DFT results

- monoclinic ZnNa2GeS4 (space group C2/c, #15): r²SCAN volume 21.8 Å³/atom
- orthorhombic MoO3·H2O (space group Ama2, #40): r²SCAN+rVV10 density 3.56 g/cm³, energy above competing phases 20 meV/atom, cohesive energy 4.79 eV/atom; vs expt.: H2MoO4 (phase not stated): density 3.112 g/cm³